Computed values

trigonal lanthanum yttrium oxide (LaYO3) (space group P3m1), +2.4% biaxial strain in the (0001) plane, other dimensions held | TPSS (remark: doubtful) | hole effective mass m_h* harmonically averaged over directions 1.240 m_e
Sn2SeTe, sheet, on the lattice of Ge2SeTe | rev-vdW-DF2 (remark: doubtful: the cells may differ in a second way, such as a distortion that only some of them made, so their differences needn't come from the stated change) | work function Φ 3.76 eV
rhombohedral Mn2PBr (space group R-3m) | r²SCAN (remark: not the ground state) | near-Fermi-level density of states (DOS, window half-width ≈ 0.2 eV) 0.487 states/eV per atom | mean Fermi speed 3.573 10⁵ m/s | spin polarization near E_F 23.87 % | largest on-site spin moment 3.186 Bohr magnetons
Ge3Si2C (space group P3m1), -1.5% biaxial strain in the (0001) plane | MACE-MPA-0 (machine-learned potential) | cell volume per atom 18.0 Å^3/atom
tetragonal Pb3Cd3S2Se4 (space group P4mm) | PET-OMat-S (machine-learned potential) (remark: without LO-TO splitting) | top zone-centre optical mode 236 cm⁻¹
nickel bromide (NiBr2), freestanding sheet, on the lattice of NiCl2 | HSE | ionization potential 6.83 eV
hexagonal manganese diboride (MnB2) (space group P6/mmm), -3.6% biaxial strain in the (11-20) plane | r²SCAN (remark: not the ground state) | near-Fermi-level density of states (DOS, window half-width ≈ 0.2 eV) 0.437 states/eV per atom | mean Fermi speed 3.931 10⁵ m/s | spin polarization near E_F 9.36 % | largest on-site spin moment 2.229 Bohr magnetons [expt.: unstrained MnB2 (P6/mmm): ordered moment 2.6 μB (for Mn, 77 K)]
monoclinic Ni3Al4 (space group C2/m), -1% uniaxial strain along [010] | MEAM (force field) (remark: doubtful: it relaxed to a cell whose proportions differ from the given one's by over 8%) | ΔE vs. the undeformed cell 0.513 meV/atom | longitudinal stress in uniaxial tension (+) or compression (−) -1.155 GPa
Hf3SnSe8 (space group P-3m1) | PBE+D3(BJ) | near-Fermi-level density of states (DOS, window half-width ≈ 0.4 eV) 0.176 states/eV per atom
monoclinic Cd3HgS3Se (space group Pm) | GGA-PBEsol | a 6.821 angstrom | unit-cell parameter b 4.185 angstrom | lattice constant c 7.244 angstrom | crystal density 5.726 g/cm^3 | mean nearest-neighbor separation 2.545 angstrom | interaxial angle β in the conventional cell 90.04 degrees
trigonal Mg3SeTe2 (space group P3m1), -1% biaxial strain in the (0001) plane | GGA-PBEsol | a 4.387 angstrom | lattice constant c 10.97 angstrom | crystal density 3.696 g/cm^3 | mean nearest-neighbor separation 2.668 angstrom | shortest Mg–neighbor distance in the first coordination shell 2.569 angstrom | maximum first-shell Mg–neighbour separation r_max 2.782 angstrom
tetragonal ordered Ge0.75Si0.25 (space group P-4m2), +1.5% uniaxial strain along [100] | Tersoff (force field) (remark: without LO-TO splitting) | top zone-centre optical mode 431 cm⁻¹
TaVS5 (space group I4mm), at 1.5 GPa | GGA-PBE | a 6.302 angstrom | lattice constant c 10.92 angstrom | crystal density 3.004 g/cm^3 | mean nearest-neighbor separation 2.215 angstrom | shortest Ta–neighbor distance in the first coordination shell 2.244 angstrom | maximum first-shell Ta–neighbour separation r_max 2.344 angstrom
tetragonal K2Ca2AsP (space group P4mm) | GGA-PBE | crystal density 2.224 g/cm^3 | mean nearest-neighbor separation 3.039 angstrom | a 5.084 angstrom | lattice constant c 7.632 angstrom | avg. NN distance at the P site (5 neighbors) 2.978 angstrom
Cs2Sn2Cl3I3 (space group P-4m2) | GGA-PBE (remark: without LO-TO splitting) | top zone-centre optical mode 165 cm⁻¹
rhombohedral LaBiAl2O6 (space group R32) | HSE | calculated smallest direct gap 3.990 eV